DFT results

wurtzite aluminum nitride, scandium on the aluminum site paired with boron on the aluminum site (ScAl–BAl), charge +1, spin 1/2, about Cs symmetry, nucleus: Al with 4 N at 1.87 to 1.93 Å, 1.93 Å from the atom with the most spin
functional: PBEsol on HSE06 geometries
remark: the isotropic part lacks core polarization
isotropic ²⁷Al hyperfine coupling a: -19.7 MHz
axial ²⁷Al hyperfine coupling b (A∥ = a + 2b): 0.98 MHz